Simulation summary

According to DFT-r2SCAN, CrPt4PdP (P4/mmm, no. 123) has an electronic DOS in a window of about ±0.4 eV centered on the Fermi energy of 0.649 states/eV per atom, a degree of spin polarisation around EF of 68.80 % and a maximum site-projected spin moment of 3.441 μ_B. According to optB88-vdW, CaPdIn4 (Cmcm) has an electronic DOS in a window of about ±0.4 eV centered on the Fermi energy of 0.375 states/eV per atom. At the DFT-r2SCAN level, Ni6InSn (P4/mmm, no. 123) shows an electronic DOS in a window of about ±0.4 eV centered on the Fermi energy of 0.700 states/eV per atom, a degree of spin polarisation around EF of -41.83 % and a maximum site-projected spin moment of 0.305 μ_B. At the DFT-r2SCAN level, TiNbGaC (P-6m2, no. 187) shows an electronic DOS in a window of about ±0.4 eV centered on the Fermi energy of 0.307 states/eV per atom.